{"formula": "ClIO₂Tl₂", "sg": "Pmm2", "xc": "r²SCAN+D3(BJ)", "frequency of the highest optical mode at Γ in the computed cell [cm-1]": 549.1}
{"formula": "AsGa₃Sb₂", "sg": "P-1", "xc": "PET-OMAD-S (machine-learned potential)", "frequency of the highest optical mode at Γ in the computed cell [cm-1]": 244.5, "E_mix (ref. GaSb and GaAs, both R-3m) [meV atom⁻¹]": 5.600}
{"formula": "B₂Ge₃P₂Si", "sg": "C2", "xc": "LDA", "frequency of the highest optical mode at Γ in the computed cell [cm-1]": 736.7, "E_mix (ref. BSi₂P and BGe₂P, both I-42d) [meV atom⁻¹]": 1.120}
{"formula": "GeS", "sg": "P2₁/m", "xc": "r²SCAN+D3(BJ)", "frequency of the highest optical mode at Γ in the computed cell [cm-1]": 427.5}
{"formula": "MgO₃Sn", "sg": "Amm2", "xc": "r²SCAN", "frequency of the highest optical mode at Γ in the computed cell [cm-1]": 763.1}
{"formula": "Hg2SSe", "sg": "P-4m2", "xc": "r²SCAN", "frequency of the highest optical mode at Γ in the computed cell [cm-1]": 255.4}
{"formula": "BeMg₃S₃Se", "sg": "Cm", "xc": "r²SCAN", "frequency of the highest optical mode at Γ in the computed cell [cm-1]": 478.8}
{"formula": "Ca₆HfO₈", "sg": "Fm-3m", "xc": "PBEsol", "frequency of the highest optical mode at Γ in the computed cell [cm-1]": 606.4}
{"formula": "pirquitasite (Ag₂S₄SnZn)", "sg": "I-4", "xc": "LDA", "frequency of the highest optical mode at Γ in the computed cell [cm-1]": 336.4}
{"formula": "AgBiF₂Se", "sg": "Cmcm", "xc": "HSE06", "frequency of the highest optical mode at Γ in the computed cell [cm-1]": 380.5}
{"formula": "Al₃NiPd₂Rh₃Zn₃", "sg": "Imm2", "xc": "MACE-MPA-0 (machine-learned potential)", "frequency of the highest optical mode at Γ in the computed cell [cm-1]": 285.6}
{"formula": "CoNbNiSi₂", "sg": "F222", "xc": "r²SCAN", "remark": "doubtful", "frequency of the highest optical mode at Γ in the computed cell [cm-1]": 551.3, "E_mix (ref. NbNi₂Si₂ and NbCo₂Si₂, both I4/mmm) [meV atom⁻¹]": 4.943}
{"formula": "AlSbO4", "sg": "Cmmm", "xc": "LDA", "frequency of the highest optical mode at Γ in the computed cell [cm-1]": 790.9}
{"formula": "NPtSr₂Zn", "sg": "P4/mmm", "xc": "PET-OMat-S (machine-learned potential)", "frequency of the highest optical mode at Γ in the computed cell [cm-1]": 886.9}
{"formula": "GeO₂", "sg": "I-42d", "xc": "PBEsol", "frequency of the highest optical mode at Γ in the computed cell [cm-1]": 901.8}
{"formula": "C₂La₂OS", "sg": "Cm", "xc": "PBEsol", "frequency of the highest optical mode at Γ in the computed cell [cm-1]": 1848}